DFT results

wurtzite Al0.67Sc0.33N with Ti on 12.5% of the cation sites and compensating vacancies on 4.17% of the cation sites, stress-free, one quasi-random Al24Sc16Ti6N48 cell, uniform polarization reversal through the layered hexagonal structure / HSE06 on r2SCAN+rVV10 geometries (remark: not checked against measurements) / switching barrier Eb: 16.3 meV per formula unit
iridium (space group Fm-3m, #225), freestanding 1.78 nm (111) film, 8-atomic-layer slab, ordered F adsorption on the top side at a coverage of 7.8 × 10¹⁴ atoms/cm² / RPBE on rescaled r2SCAN geometries (remark: this method missed its lab check on elements' work functions) / average work function of the top and bottom surfaces: 6.27 eV